## gadolinium scandium silicide GdScSi [I4/mmm, no. 139]
r2SCAN results
modulus of rigidity (G): 52.4 GPa
Young's modulus of elasticity: 128 GPa

## CuMg3NiO5 [Cm]
r²SCAN+U results
formation enthalpy: -2.19 eV per atom

## Na$_{5}$MgSiAs [P-3m1, no. 164]
PBE results
V/N: 24.6 Å3/atom

## hafnium tantalum carbide HfTaC$_{2}$ [R-3m, no. 166]
PBEsol results
net magnetic moment μ: 0.00 μB/atom